Simulation summary

LAK on r²SCAN geometries predicts that an O atom (bonded to 1 In, 1 Ga and 1 Zn at 1.91 to 2.08 Å) in amorphous InGaZnO4 (cooled at 270 K/ps) (defect-free, quenched sample 5) (remark: such values missed their lab check; a learned potential made the glass) has a NQCC C_Q for ¹⁷O of -3.33 MHz.